Computed values

We ran DFT-r2SCAN on YIr3 [Pbcm, #57] and found that its magnetization M is 0.00 μB per atom.